Simulation summary

formula; symmetry; method; elastic Debye temperature [K]
In6AsP3Sb2; P1; DFT (PBEsol); 242.4
AgScS2; P-4m2; DFT (PBEsol); 180.2
Ag2Ti; P6/mmm, hexagonal; DFT (r2SCAN); 279.1
ScHfIrPd; F-43m; DFT (PBEsol); 237.9
GeSi7; R3, rhombohedral; DFT (r2SCAN); 610.2
LiYTe2; I41/amd; WC; 241.8
RbCsZn2As2; P-3m1; DFT (PBEsol); 234.9
La2Rh; P-3m1, trigonal; hybrid DFT (HSE06); 137.6
CdNbPd2; P4/mmm; DFT (PBEsol); 331.4
NiSc2Zn; Fm-3m, cubic; DFT (PBEsol); 366.2
MgSeTeZn; R3m, rhombohedral; DFT (PBEsol); 222.6
Au3GaSr2; Pmm2, orthorhombic; DFT (r2SCAN); 165.0
Ti2NbAu; P4/mmm; DFT (PBEsol); 297.1
RhSiTi; Pnma, orthorhombic; DFT (r2SCAN); 518.3
ClLaO3Se; P21/m, monoclinic; DFT (LDA); 211.8
Al5As2P3; Imm2, orthorhombic; GFN1-xTB (tight binding); 409.3